## SrAg2GeS2Se2 (P1), -3% biaxial strain in the (010) plane, other dimensions held
MACE-MPA-0 (machine-learned potential) results
E_strained − E_unstrained: 14.58 meV/atom
mean in-plane normal stress in the tension-positive convention: -3.412 GPa

## ordered Ge0.5Sn0.5Te (#123), +4.5% shear strain between [001] and [110]
revTPSS results
E_strained − E_unstrained: 3.648 meV/atom
shear stress σs: 0.878 GPa

## SnTiMg4O8 (#2), -1% biaxial strain in the (001) plane
PET-OMat-S (machine-learned potential) results
E_strained − E_unstrained: 1.877 meV/atom
mean in-plane normal stress in the tension-positive convention: -2.466 GPa

## PdTiSi2 (#123), +1% biaxial strain in the (001) plane
MACE-MPA-0 (machine-learned potential) results
E_strained − E_unstrained: 1.233 meV/atom
mean in-plane normal stress in the tension-positive convention: 1.364 GPa

## ordered Zr0.75Ti0.25O2 (#215), +2.4% biaxial strain in the (001) plane
rigid-ion Morse (force field) results
E_strained − E_unstrained: 21.13 meV/atom
mean in-plane normal stress in the tension-positive convention: 12.06 GPa

## MoPt (Pmma), +3% biaxial strain in the (001) plane, other dimensions held
PET-MAD-S 1.6 (machine-learned potential) results
E_strained − E_unstrained: 52.77 meV/atom
mean in-plane normal stress in the tension-positive convention: 17.76 GPa

## NiFe2B (#82), +0.5% uniaxial strain along [001]
PET-OMat-S (machine-learned potential) results
E_strained − E_unstrained: 0.216 meV/atom
uniaxial stress σ (positive in tension): 1.433 GPa

## PtIrBaO6 (#149), +1% biaxial strain in the (0001) plane
MACE-MPA-0 (machine-learned potential) results
E_strained − E_unstrained: 1.749 meV/atom
mean in-plane normal stress in the tension-positive convention: 1.757 GPa

## ThSi2-type YSi2 (I41/amd), +0.5% biaxial strain in the (110) plane
SevenNet-l3i5 (machine-learned potential) results
E_strained − E_unstrained: 0.378 meV/atom
mean in-plane normal stress in the tension-positive convention: 0.621 GPa

## AlB2-type chromium diboride, +1% biaxial strain in the (0001) plane
HSE results
remark: doubtful
E_strained − E_unstrained: 3.531 meV/atom
mean in-plane normal stress in the tension-positive convention: 6.973 GPa

## Zn2CdMgO4 (#6), +2% biaxial strain in the (010) plane, other dimensions held
GGA-PBEsol results
E_strained − E_unstrained: 8.219 meV/atom
mean in-plane normal stress in the tension-positive convention: 5.201 GPa

## Sn2Rh (#64), +1% uniaxial strain along [100]
PET-MAD-S 1.6 (machine-learned potential) results
E_strained − E_unstrained: 0.752 meV/atom
uniaxial stress σ (positive in tension): 1.159 GPa

## CrNi3 (Pmmm), +1% biaxial strain in the (001) plane
PET-OMat-S (machine-learned potential) results
E_strained − E_unstrained: 2.816 meV/atom
mean in-plane normal stress in the tension-positive convention: 4.122 GPa

## Sn2WMoS8 (P3m1), -1.5% uniaxial strain along [1-100], other dimensions held
MACE-MPA-0+D3(BJ) (machine-learned potential) results
E_strained − E_unstrained: 2.375 meV/atom
uniaxial stress σ (positive in tension): -2.665 GPa

## Au2InSb (#123), -0.5% uniaxial strain along [100]
PET-MAD-S 1.6 (machine-learned potential) results
E_strained − E_unstrained: -0.068 meV/atom
uniaxial stress σ (positive in tension): 0.162 GPa

## wurtzite gallium phosphide, +3% shear strain between [1-100] and [0001]
GFN1-xTB (tight binding) results
E_strained − E_unstrained: 2.023 meV/atom
shear stress σs: 0.965 GPa

## In3Ga3P2As4 (P3m1), +2.4% biaxial strain in the (11-20) plane, other dimensions held
SG4 results
E_strained − E_unstrained: 11.95 meV/atom
mean in-plane normal stress in the tension-positive convention: 3.299 GPa

## GaNi9Sc2 (#123), +2.4% biaxial strain in the (001) plane
r²SCAN results
remark: doubtful
E_strained − E_unstrained: 7.948 meV/atom
mean in-plane normal stress in the tension-positive convention: 4.218 GPa

## Mo13Cu3 (#38), +2.25% shear strain between [100] and [001]
EAM (force field) results
E_strained − E_unstrained: 2.441 meV/atom
shear stress σs: 2.278 GPa

## Sn2PbS3 (#164), -1.5% uniaxial strain along [1-100]
optPBE-vdW results
E_strained − E_unstrained: 1.170 meV/atom
uniaxial stress σ (positive in tension): -0.906 GPa

## Pb3SnTe4 (C2/m), +0.5% biaxial strain in the (001) plane
GGA-PBEsol results
E_strained − E_unstrained: 0.441 meV/atom
mean in-plane normal stress in the tension-positive convention: 0.436 GPa

## thallium nitrite (#152), +2.4% biaxial strain in the (0001) plane
GGA-PBEsol results
E_strained − E_unstrained: 1.763 meV/atom
mean in-plane normal stress in the tension-positive convention: 0.964 GPa

## monoclinic aluminum niobate, +1.5% shear strain between [100] and [010]
PET-MAD-S 1.6 (machine-learned potential) results
E_strained − E_unstrained: 0.540 meV/atom
shear stress σs: 0.961 GPa

## sulfur (#154), +1% uniaxial strain along [0001]
r²SCAN+D3(BJ) results
E_strained − E_unstrained: 0.977 meV/atom
uniaxial stress σ (positive in tension): 1.415 GPa

## PuO (#166), +2.4% uniaxial strain along [1-100]
MACE-MPA-0 (machine-learned potential) results
remark: doubtful
E_strained − E_unstrained: 4.196 meV/atom
uniaxial stress σ (positive in tension): 3.732 GPa

## Ru2CoSb (#225), +1% biaxial strain in the (111) plane
SevenNet-l3i5 (machine-learned potential) results
E_strained − E_unstrained: 2.247 meV/atom
mean in-plane normal stress in the tension-positive convention: 2.368 GPa

## Nb5Ag2 (I4/mmm), +1.2% biaxial strain in the (110) plane
PET-OMat-S (machine-learned potential) results
E_strained − E_unstrained: 2.375 meV/atom
mean in-plane normal stress in the tension-positive convention: 1.716 GPa

## V3As2 (#83), -1.5% biaxial strain in the (110) plane
CHGNet 0.3.0 (machine-learned potential) results
E_strained − E_unstrained: 1.796 meV/atom
mean in-plane normal stress in the tension-positive convention: -1.277 GPa

## Al3In3Se2Te4 (#8), -0.5% biaxial strain in the (001) plane
rev-vdW-DF2 results
E_strained − E_unstrained: 0.286 meV/atom
mean in-plane normal stress in the tension-positive convention: -0.275 GPa

## Au2Ag5 (#139), +1% biaxial strain in the (100) plane
SevenNet-l3i5 (machine-learned potential) results
E_strained − E_unstrained: 1.264 meV/atom
mean in-plane normal stress in the tension-positive convention: 1.137 GPa

## α-PbO2-type tin dioxide, -4.5% biaxial strain in the (100) plane
GGA-PBEsol results
remark: doubtful: two programs disagree under PBEsol
E_strained − E_unstrained: 35.20 meV/atom

## CsRbAg6Te4 (C2/m), +0.8% uniaxial strain along [001]
r²SCAN results
E_strained − E_unstrained: 0.094 meV/atom
uniaxial stress σ (positive in tension): 0.100 GPa